With mBJ, we obtain for Fe2 Ge1 Hf1 [Fm-3m] a hole mass (harmonic mean over directions) of 0.356 m_e. With rVV10, we obtain for Br1 Cl1 F1 H3 Pb1 [Pnma] a hole mass (harmonic mean over directions) of 2.553 m_e. Calculations on CaPbTi2O6 [Amm2] with PBEsol (remark: doubtful) yield a hole mass (harmonic mean over directions) of 1.570 m_e. Calculations on C2 Ge1 Si3 [Cmc2_1] (uniaxially strained by +0.5% along [100]) with SCAN+rVV10 yield a hole mass (harmonic mean over directions) of 0.571 m_e. Calculations on K2CdGe [Cmcm] with r2SCAN (remark: doubtful: the gap is so narrow that the bands may be inverted) yield a hole mass (harmonic mean over directions) of 0.748 m_e. Calculations on C6H12N2S4 [P-1] with HSE06+D3(BJ) (remark: doubtful) yield a hole mass (harmonic mean over directions) of 2.321 m_e. Calculations on Ca1 Mg1 O1 S1 [P6_3mc] with TM yield a hole mass (harmonic mean over directions) of 0.755 m_e. Calculations on K2 Pd1 Se2 [Cmc2_1] (constrained to the K2PdS2 lattice) with revTPSS (remark: doubtful) yield a hole mass (harmonic mean over directions) of 2.647 m_e. Calculations on Bi1 Br1 Po1 [P3m1] (uniaxially strained by +1% along [11-20]) with r²SCAN+D3(BJ) yield a hole mass (harmonic mean over directions) of 0.844 m_e, a median energy of the optical transitions of 3.324 eV, an energy relative to the unstrained cell of 0.401 meV/atom and a uniaxial stress, positive in tension of 0.388 GPa. With AM05, we obtain for As3 Be4 Rb1 [P4/mmm] (constrained to the CsBe4As3 lattice) a hole mass (harmonic mean over directions) of 0.250 m_e. Calculations on YbAsO4 [I41/amd] (-3% uniaxial strain along [001]) with MS2 (remark: 4f levels left out) yield a hole mass (harmonic mean over directions) of 2.672 m_e. Calculations on C3H6N6O5 [P21/c] (at 6 GPa) with r²SCAN+D3(BJ) yield a hole mass (harmonic mean over directions) of 5.031 m_e. With rev-vdW-DF2, we obtain for H1 Li1 Te1 [Pmc2_1] (+2.25% isotropic strain within the (100) plane) a hole mass (harmonic mean over directions) of 0.501 m_e, an energy relative to the unstrained cell of 1.905 meV/atom and a mean in-plane stress, positive in tension of 0.608 GPa. With r²SCAN+D3(BJ), we obtain for Kr [Fm-3m] (at 3 GPa) (remark: doubtful) a hole mass (harmonic mean over directions) of 1.225 m_e. With PBEsol+D3(BJ), we obtain for C10H6Cl2N2S2 [P-1] (under 1 GPa pressure) a hole mass (harmonic mean over directions) of 4.015 m_e. Calculations on Pb1 Rb2 Te2 [Ibam] with AK13 (remark: doubtful) yield a hole mass (harmonic mean over directions) of 2.943 m_e.